Task: estimate the RPBE//r2SCAN+rVV10 result for the etch step *MoF + *F → MoF2(g) (the Mo is an adatom, and takes F from the terrace) on Mo(110) with 0.9 F per nm² on its terrace (1.12 nm² cell) (remark: not checked against measurements; the open-shell product is less sure).
Answer: energy of reaction with the products at infinite separation 4.03 eV, energy of the desorbed gaseous product relative to its adsorbed state 3.61 eV and negative of the adsorption energy of the gaseous product in its most stable adsorbed form found 4.21 eV

Task: estimate the r2SCAN+rVV10//rev-vdW-DF2 result for the elementary step cyclo[C(CH₂CH₃)CH₂CH₂CHCHCH]* → cyclo[C(CH₂CH₃)CH₂CHCHCHCH]* + H* on the Ru(101̄1) surface (remark: not checked against measurements).
Answer: ΔE_rxn (species adsorbed separately) -0.77 eV

Task: estimate the RPBE//rev-vdW-DF2 result for Rh(CH₂CHCH)(CO)₂* → Rh(CO)₂* + CH₂CHCH* on Rh(111) precovered with 9.9 O atoms/nm² (1.01 nm² cell) (remark: this method puts whole depositions too far uphill; the layer rearranges into a higher form than its reference, and a lower one may exist; the search may have missed a lower arrangement of the layer).
Answer: ΔE_rxn (species adsorbed separately) -0.27 eV

Task: estimate the optB88-vdW//r2SCAN+rVV10 result for the reaction iPrOH → OiPr* + H* (by O-H scission, opening one of the surface's Si-O bonds; iPrOH = isopropanol) on methylated amorphous SiO₂ with 2.8 Si-CH₃/nm² and 1.4 OH/nm² (model of SiOCH) (1.45 nm² cell) (remark: not checked against measurements; one patch of a glass that a learned potential made; the slab may have a lower form).
Answer: ΔE_rxn (separated reactants → adsorbed products) -0.27 eV